First-principles data

GGA-PBEsol run on LuNaSSe (I41md), +1.5% uniaxial strain along [110] finished: electron band mass = 0.37 m0
GGA-PBE run on orthorhombic ordered Sn₀.₅Ge₀.₅TiO₄ (Pmmm, #47), uniaxial strain ε = -0.8% along [001] finished: electron band mass = 0.48 m0
GGA-PBE run on MgCdIn4O8 (F-43m), -3% uniaxial strain along [110] finished: electron band mass = 0.20 m0
rVV10 run on SnO (Pmn21), -3% biaxial strain in the (010) plane finished: electron band mass = 0.31 m0